Calculated properties

r2SCAN run on TbVSi (P4/nmm) finished: G-modulus = 57 GPa, modulus of elasticity in tension = 144 GPa
PBEsol run on Ti₁₆Ge₅N₁₂ (P6̄m2) finished: incompressibility = 218 GPa
r2SCAN+rVV10 run on Ba₂InSb₂F (P4₂/mcm), (110)-oriented surface finished: surface energy γ = 0.60 J/m^2
r2SCAN run on TlMg₇RhSn₁₅O₄₀ (Pm) finished: computed E_gap = 0.47 eV
r2SCAN run on SrLaZnTaO6 (P21), (112) surface finished: surface energy γ = 1.20 J/m^2
r2SCAN run on LiSr₂TaO₅ (Imma), (101)-oriented surface finished: surface energy γ = 0.94 J/m^2
r2SCAN run on wurtzite-kesterite Ag₂ZnSiS₄, (110)-oriented surface finished: surface energy γ = 0.33 J/m^2
r2SCAN run on AcRhSi₃ (C2/m), (001)-oriented surface finished: surface energy γ = 1.08 J/m^2
r2SCAN run on Ta₇V₁₂WS₃₈ (P3) finished: formation enthalpy = -1.10 eV per atom
r2SCAN+rVV10 run on BaLuGaO2S2 (Pnma) finished: computed E_gap = 3.57 eV
r2SCAN run on ZrFe₄Si₂ (Pnnm), (201)-oriented surface finished: workfunction = 4.26 eV
r2SCAN run on BaTiO3 (Pnma) finished: formation enthalpy = -3.27 eV per atom; vs expt.: BaTiO3 (P4mm): formation enthalpy = -1659.8 kJ/mol (298 K)
r2SCAN+rVV10 run on LuInS2 (R-3m), (0001) surface (remark: may be polar) finished: surface energy γ = 0.72 J/m^2
r2SCAN+rVV10 run on Sc₂Te₂Se (R3̄m) finished: formation enthalpy = -1.55 eV per atom
mBJ run on CuCo₂InS₄ (I4̄2m) finished: computed TB-mBJ bandgap = 1.78 eV
r2SCAN+rVV10 run on In₃SbTe₄ (R3̄m) finished: G-modulus = 15 GPa, modulus of elasticity in tension = 41 GPa